According to DFT-PBE, Ba2LaSbO6 (space group Fm-3m) has a Voigt-Reuss-Hill Poisson ratio ν_VRH of 0.305, an isotropic aggregate VP of 5.490 km s⁻¹, an aggregate shear-wave velocity VS of 2.905 km s⁻¹ and a Debye temperature from elastic wave velocities of 378.3 K.

At the rigid-ion Morse (force field) level, trigonal ordered Mg0.5Zn0.5O (space group P3m1) (+0.75% isotropic strain within the (11-20) plane) shows a strain energy per atom of 0.578 meV atom⁻¹ and a mean in-plane stress (negative in compression) of 1.063 GPa.